Simulation summary

gaseous AsH(NMe2), name: (dimethylamido)hydridoarsenic by binary-encounter-Bethe (BEB) theory on Hartree-Fock orbitals with an ωB97M-V threshold (remark: this method missed its lab check) => peak total electron-impact ionization cross section 12.1 Å²
gaseous YCl3(py), name: trichloro(pyridine)yttrium by binary-encounter-Bethe (BEB) theory on G0W0 levels//ωB97X-D3(BJ) (remark: not checked against measurements) => peak total electron-impact ionization cross section 27.4 Å², electron energy at the peak of the ionization cross section 71 eV
gaseous SnMe3(NEt2), name: (diethylamido)trimethyltin by binary-encounter-Bethe (BEB) theory on Hartree-Fock orbitals with an ωB97M-V threshold (remark: this method missed its lab check) => peak total electron-impact ionization cross section 25.8 Å²
gaseous VCl3(OSiMe3), name: trichloro(trimethylsiloxo)vanadium by binary-encounter-Bethe (BEB) theory on G0W0 levels//ωB97X-D3(BJ) (remark: not checked against measurements) => peak total electron-impact ionization cross section 27.6 Å², electron energy at the peak of the ionization cross section 73 eV
gaseous ZnCp, name: (cyclopentadienyl)zinc by binary-encounter-Bethe (BEB) theory on G0W0 levels//ωB97X-D3(BJ) (remark: this method missed its lab check) => peak total electron-impact ionization cross section 15.1 Å²
gaseous MnCp(CO)2(CNMe), name: dicarbonyl(cyclopentadienyl)(methyl isocyanide)manganese by binary-encounter-Bethe (BEB) theory on G0W0 levels//ωB97X-D3(BJ) (remark: not checked against measurements) => peak total electron-impact ionization cross section 29.7 Å², electron energy at the peak of the ionization cross section 82 eV
gaseous TaF5(SMe2), name: (dimethyl sulfide)pentafluorotantalum by binary-encounter-Bethe (BEB) theory on G0W0 levels//ωB97X-D3(BJ) (remark: not checked against measurements) => peak total electron-impact ionization cross section 18.6 Å², electron energy at the peak of the ionization cross section 96 eV
gaseous Cu(acac)(NCMe), name: (acetonitrile)(acetylacetonato)copper by binary-encounter-Bethe (BEB) theory on G0W0 levels//ωB97X-D3(BJ) (remark: not checked against measurements) => peak total electron-impact ionization cross section 28.0 Å², electron energy at the peak of the ionization cross section 84 eV
gaseous SO2H2, name: dihydridodioxosulfur by binary-encounter-Bethe (BEB) theory on G0W0 levels//ωB97X-D3(BJ) (remark: this method missed its lab check) => peak total electron-impact ionization cross section 6.59 Å²
gaseous Cu(dmae)2, name: bis(2-dimethylaminoethoxo)copper by binary-encounter-Bethe (BEB) theory on G0W0 levels//ωB97X-D3(BJ) (remark: not checked against measurements) => peak total electron-impact ionization cross section 35.2 Å², electron energy at the peak of the ionization cross section 83 eV
gaseous OsO2Cl, name: chlorodioxoosmium by binary-encounter-Bethe (BEB) theory on G0W0 levels//ωB97X-D3(BJ) (remark: not checked against measurements) => peak total electron-impact ionization cross section 11.0 Å², electron energy at the peak of the ionization cross section 84 eV
gaseous CoCp(CO), name: carbonyl(cyclopentadienyl)cobalt by binary-encounter-Bethe (BEB) theory on G0W0 levels//ωB97X-D3(BJ) (remark: not checked against measurements) => peak total electron-impact ionization cross section 18.8 Å², electron energy at the peak of the ionization cross section 86 eV
gaseous BMe3(SMe2), name: (dimethyl sulfide)trimethylboron by binary-encounter-Bethe (BEB) theory on G0W0 levels//ωB97X-D3(BJ) (remark: this method missed its lab check) => peak total electron-impact ionization cross section 22.8 Å²
gaseous ZnCl2(SMe2), name: dichloro(dimethyl sulfide)zinc by binary-encounter-Bethe (BEB) theory on Hartree-Fock orbitals with an ωB97M-V threshold (remark: this method missed its lab check) => peak total electron-impact ionization cross section 17.6 Å²
gaseous Mo(NtBu)2(OH), name: bis(tert-butylimido)(hydroxo)molybdenum by binary-encounter-Bethe (BEB) theory on G0W0 levels//ωB97X-D3(BJ) (remark: not checked against measurements) => peak total electron-impact ionization cross section 35.7 Å², electron energy at the peak of the ionization cross section 74 eV
gaseous BrF3, name: bromine trifluoride by binary-encounter-Bethe (BEB) theory on Hartree-Fock orbitals with an ωB97M-V threshold (remark: this method missed its lab check) => peak total electron-impact ionization cross section 6.02 Å²
gaseous POBr3, name: tribromooxophosphorus by binary-encounter-Bethe (BEB) theory on G0W0 levels//ωB97X-D3(BJ) (remark: this method missed its lab check) => peak total electron-impact ionization cross section 16.1 Å²
gaseous tBuBr, name: tert-butyl bromide by binary-encounter-Bethe (BEB) theory on G0W0 levels//ωB97X-D3(BJ) (remark: this method missed its lab check) => peak total electron-impact ionization cross section 16.0 Å²
gaseous VOBr2, name: dibromooxovanadium by binary-encounter-Bethe (BEB) theory on G0W0 levels//ωB97X-D3(BJ) (remark: not checked against measurements) => peak total electron-impact ionization cross section 12.8 Å², electron energy at the peak of the ionization cross section 71 eV
gaseous Mo(allyl), name: (allyl)molybdenum by binary-encounter-Bethe (BEB) theory on G0W0 levels//ωB97X-D3(BJ) (remark: not checked against measurements) => peak total electron-impact ionization cross section 17.3 Å², electron energy at the peak of the ionization cross section 62 eV
gaseous IrO2F2, name: difluorodioxoiridium by binary-encounter-Bethe (BEB) theory on G0W0 levels//ωB97X-D3(BJ) (remark: not checked against measurements) => peak total electron-impact ionization cross section 10.0 Å², electron energy at the peak of the ionization cross section 104 eV
gaseous RuH4, name: ruthenium tetrahydride by binary-encounter-Bethe (BEB) theory on G0W0 levels//ωB97X-D3(BJ) (remark: not checked against measurements) => peak total electron-impact ionization cross section 9.02 Å², electron energy at the peak of the ionization cross section 68 eV
gaseous PbS2, name: lead disulfide by binary-encounter-Bethe (BEB) theory on Hartree-Fock orbitals with an ωB97M-V threshold (remark: this method missed its lab check; too low, as an outer core shell is left out) => peak total electron-impact ionization cross section 11.6 Å²
gaseous Nb(O)Et3, name: triethyloxoniobium by binary-encounter-Bethe (BEB) theory on G0W0 levels//ωB97X-D3(BJ) (remark: not checked against measurements) => peak total electron-impact ionization cross section 25.4 Å², electron energy at the peak of the ionization cross section 73 eV